Computed values

According to Boltzmann equation in PET-MAD, on a structure that the potential relaxed and DFT didn't, nickel oxide (NiO2) in Fd-3m (temperature: 300, grain: 50) has a direction-averaged κ_L for 50 nm grains at 300 K from the phonon BTE with an MLIP of 22.94 W/m·K. According to DFT-r2SCAN, calcium aluminum titanium nitride (CaAl4Ti5N10) in P3m1 has a shear modulus G of 147 GPa and an elastic modulus of 365 GPa. At the DFT-r2SCAN level, ZnGa2GeN4 in Cmc21 shows a mass per unit volume of 6.10 g/cm^3, a decomposition energy ΔE_d (compound minus competing phases) of 15 meV/atom and a cohesive energy of 4.25 eV/atom. At the DFT-HSE06 level, Cu2OF2 in Fddd (remark: the magnetic order is undecided) shows a magnetic moment of 0.00 μB/atom. At the DFT-HSE06 level, half-Heusler TiNiSn in F-43m shows a heat of formation of -0.58 eV/atom. At the DFT-r2SCAN level, RbBa2GeO4F in I4/mcm shows a magnetic moment of 0.00 μB/atom. According to DFT-HSE06, BaSrGaSbO6 in F-43m has a heat of formation of -2.25 eV/atom. According to r2SCAN+rVV10, CaSb2S4 in Pnma has a mass per unit volume of 3.90 g/cm^3, a decomposition energy ΔE_d (compound minus competing phases) of 37 meV/atom and a cohesive energy of 3.77 eV/atom. According to DFT-r2SCAN, Po2Te in C2/m has a ħω_p,a of 0.91 eV, a plasma energy along the b direction of 0.96 eV and a ħω_p,c of 0.37 eV. According to r2SCAN+rVV10, BaCeAsP in F-43m has a mass per unit volume of 5.36 g/cm^3, a decomposition energy ΔE_d (compound minus competing phases) of 58 meV/atom and a cohesive energy of 4.76 eV/atom. According to DFT-r2SCAN, aluminum molybdenum oxide (AlMo3O8) in P-1 has a mass per unit volume of 5.84 g/cm^3, a decomposition energy ΔE_d (compound minus competing phases) of 45 meV/atom, a cohesive energy of 5.90 eV/atom and a DOS at the Fermi level of 0.16 per eV per atom. According to DFT-r2SCAN, Mn5Sc2S8 in I4/mmm has a heat of formation of -1.40 eV/atom.